First-principles data

CH3I adsorbed on Mo(321) by detailed balance with unit sticking on optB88-vdW//rev-vdW-DF2 (remark: the same calculation in rev-vdW-DF2 missed its lab check on binding energies) => log10 of the desorption rate constant in s⁻¹ (200 °C) 1.7, log10 of the desorption rate constant in s⁻¹ (300 °C) 4.0, log10 of the desorption rate constant in s⁻¹ (400 °C) 5.6